DD-PBE0 gives Zn replacing Cu in BaCu2O2 (I41/amd) (1 out of 12) (remark: doubtful: the moment doesn't fit the electron count, so bands are partly filled on this k-mesh) a calculated widest band gap in the vicinity of the Fermi level of 2.091 eV, a calculated E_LUMO − E_HOMO of 0.000 eV, a total spin moment per cell of 0.750 μ_B and a largest atomic spin magnetic moment of 0.081 μ_B. Experimentally, GaAs (F-43m) has an ionisation energy of 5.54 eV ((100) face, average over various surface reconstructions). r2SCAN+D3(BJ) predicts that the (100) surface of GaAs (P42/mnm) (6.9 Å film) has a VBM depth below vacuum of 5.28 eV. GW (G0W0 from r2SCAN) gives Ca2HfO4 (Pbam) a calculated VBM–CBM gap of 5.82 eV. TASK gives CaY2InN (P4/mmm) a density of electronic states g(E) within roughly 0.4 eV on either side of the Fermi level of 0.119 states/eV per atom. DFT (PBEsol) predicts that Bi replacing Pb in Pb2CdS2Se (I4/mmm) (1 out of 10) has a cell length a of 4.118 Å, a c lattice constant of 17.40 Å, a ⟨d⟩ from the doped site to its 6 NNs of 2.860 Å and a change in cell volume per atom of -0.120 %. PBEsol+DMFT predicts that a neutral Ga-on-Sc antisite (14-fold site) in Sc4CoZnGa2 (R-3m) (32 atoms per supercell) has a long-time d-shell moment in the paramagnet (maximum over sites) of 0.931 μ_B and a largest equal-time local magnetic moment of any d shell of 1.640 μ_B. optB88-vdW predicts that a (100)-oriented film of ordered Hf0.5Zr0.5SnS4 (approximately 12 Å thick, with Se on the outermost S sites) has a VBM depth below vacuum of 5.90 eV. PBEsol+DMFT gives a neutral native O interstitial in calcite-type ferric borate (40 atoms per supercell) a long-time d-shell moment in the paramagnet (maximum over sites) of 4.721 μ_B and a largest equal-time local magnetic moment of any d shell of 4.747 μ_B. vdW-DF-C09 gives TiMn2Ga5 (I4/mmm) a net spin moment of 0.58 μ_B/atom. DFT-LDA predicts that CoSn2 (cobalt distannide) (I4/mcm) has a density of electronic states g(E) within roughly 0.4 eV on either side of the Fermi level of 0.596 states/eV per atom. r2SCAN+SOC predicts that S replacing P in Ca5SbP2 (Fmmm) (1 out of 8) has a density of electronic states g(E) within roughly 0.4 eV on either side of the Fermi level of 0.272 states/eV per atom. MGGAC predicts that the (100) surface of MnPdNiGa (I-4m2) (5.7 Å film) has an E_vac − E_F of 4.37 eV. r2SCAN+rVV10 predicts that a neutral vacancy on the Se sublattice (site 3 of 3) in Cd7Se5Te2 (I-4m2) (28-atom simulation cell, with respect to the elemental phases) (remark: doubtful: it includes the strain energy of another functional's geometry) has an energy of formation of 2.83 eV. HSE06 hybrid DFT predicts that BaAuBiSe3 (010) (P21/m) (slab thickness = 4.2 Å) (remark: doubtful: the cells may differ in a second way, such as a distortion that only some of them made, so their differences needn't come from the stated change) has a VBM depth below vacuum of 5.15 eV. mBEEF predicts that La2RuPd (110) (Fm-3m) (slab thickness = 7.5 Å) has a density of electronic states g(E) within roughly 0.2 eV on either side of the Fermi level of 0.768 states/eV per atom. DFT (PBEsol) gives a neutral native Ge interstitial in Sc3Ge4 (Cmcm) (42-site supercell, μ_Ge at the Ge-rich limit) an energy of formation of 1.62 eV.